| Compound | Symmetry | System | Theory | Result |
|---|---|---|---|---|
| FeCu7 | Fm-3m | on the lattice of FeIr7 | BEEF-vdW | magnetic moment per atom 0.36 μB per atom |
| trigonal TiW3S7Se | No. 156 | - | r²SCAN+D3(BJ) | D_calc 6.763 g cm⁻³; mean distance to the closest neighbouring atom 2.419 Å; unit cell dimension a 3.219 Å; lattice parameter c 24.70 Å; mean Ti-site bond distance (CN = 6) 2.402 Å |
| orthorhombic Zn4SSe2Te | No. 25 | at 2 gigapascals | PBEsol | volume per atom 22.2 Å3/atom |
| tetragonal Sc4Bi2SeS | No. 119 | - | r²SCAN | heat of formation -1.31 eV atom⁻¹ |